Q: What does r2SCAN+rVV10 give for a C atom (bonded to 2 H, C and Al, and to Zn of the surface) of intact adsorbed AlEt3 on clean surface of InGaZnO4 in the amorphous phase (coverage 0.86 per nm²) (remark: one small patch, and a learned potential made the glass; at best metastable, as a reacted form is lower)?
A: The shortest C-H bond distance is 1.09 Å, the longest C–H bond length is 1.10 Å, the C–C bond length is 1.54 Å, the d(C–Al) is 2.28 Å, the C–Zn bond length to the surface is 2.09 Å and the height relative to the topmost heavy atom of the surface before adsorption is 0.9 Å.

Task: estimate the r2SCAN+rVV10 result for a C atom (bonded to 3 H and N; one of 6 alike) of intact adsorbed ZrCp(NMe2)3 on a-HfO2 functionalized with OH at 6.7 groups/nm² (coverage 0.84 per nm²) (remark: one small patch, and a learned potential made the glass; a bond of the surface opens).
Answer: shortest C-H bond distance 1.09 Å, longest C–H bond length 1.10 Å, d(C–N) 1.45 Å and height relative to the topmost heavy atom of the surface before adsorption 3.5 Å

Q: What does r2SCAN+rVV10 give for a C atom (in C9H24HfN3; bonded to 2 H, N and C; one of 3 alike) of the adsorbed product of the step O-H* + Hf(NEtMe)4 → O-Hf(NEtMe)3* + HNEtMe on hydroxylated bixbyite In2O3(111) surface with 3.4 bridging OH groups per nm² (coverage 0.56 per nm²) (remark: the product may have lower forms)?
A: The shortest C-H bond distance is 1.09 Å, the longest C–H bond length is 1.10 Å, the d(C–N) is 1.47 Å, the C–C bond length is 1.52 Å and the height relative to the topmost heavy atom of the surface before adsorption is 2.0 Å.

Q: What does r2SCAN+rVV10 give for a C atom (in C6H18MoN3; bonded to 3 H and N; one of 6 alike) of reacted Mo(NMe2)4 (split into C6H18MoN3 (on O) and C2H6N (on Si)) on dried amorphous SiO2 surface with strained, exposed Si and a free OH density of 1.4 nm⁻² (coverage 0.69 per nm²) (remark: one small patch, and a learned potential made the glass; the surface is metastable, as it has a lower form; other products may be lower)?
A: The shortest C-H bond distance is 1.09 Å, the longest C–H bond length is 1.10 Å, the d(C–N) is 1.45 Å and the height relative to the topmost heavy atom of the surface before adsorption is 2.5 Å.

Q: What does r2SCAN+rVV10 give for a C atom (in C6H18HfN3; bonded to 3 H and N; one of 6 alike) of the adsorbed product of the step O-H* + Hf(NMe2)4 → O-Hf(NMe2)3* + HNMe2 on Si0.5Ge0.5(100), with OH on each dimer's Si and H on its Ge, on alternate sides of the row (coverage 0.82 per nm²) (remark: one random arrangement of the alloy; the product may have lower forms)?
A: The shortest C-H bond distance is 1.09 Å, the longest C–H bond length is 1.10 Å, the d(C–N) is 1.44 Å and the height relative to the topmost heavy atom of the surface before adsorption is 3.6 Å.

Task: estimate the r2SCAN+rVV10 result for a C atom (in C3H9Si; bonded to 3 H and Si) of the adsorbed product of the step SiMe3(NMe2) → SiMe3* + NMe2* on pristine W(110) (coverage 0.88 per nm²) (remark: the product may have lower forms).
Answer: shortest C-H bond distance 1.09 Å, longest C–H bond length 1.10 Å, d(C–Si) 1.90 Å and height relative to the topmost heavy atom of the surface before adsorption 3.4 Å

Q: What does r2SCAN+rVV10 give for a C atom (bonded to 2 H, and to 2 Ru and Al of the surface) of intact adsorbed CH2 on clean (110)-oriented RuAl surface (coverage 1.00 per nm²)?
A: The shortest C-H bond distance is 1.10 Å, the longest C–H bond length is 1.11 Å, the C–Ru bond length to the surface is 2.09 Å, the C–Al bond length to the surface is 2.19 Å and the height relative to the topmost heavy atom of the surface before adsorption is 1.5 Å.

Q: What does r2SCAN+rVV10 give for a C atom (bonded to 3 H and C) of intact adsorbed BuNH2 on Ru(0001) slab with an ordered (2×2) overlayer of O adatoms in threefold hcp positions (¼ monolayer) (coverage 0.99 per nm²)?
A: The shortest C-H bond distance is 1.09 Å, the longest C–H bond length is 1.10 Å, the C–C bond length is 1.52 Å and the height relative to the topmost heavy atom of the surface before adsorption is 2.9 Å.